TiPtZn in P$\bar{6}$2m was studied in r²SCAN, where its mean Bader charge (Ti) equals 1.43 e, its mean Bader charge (Pt) equals -1.51 e and its mean Bader charge (Zn) equals 0.08 e.
Within r2SCAN+U, ZnVF$_5$ in P2$_1$/c is found to have an energy above hull of 43 meV/atom and a density of 4.10 g/cm³.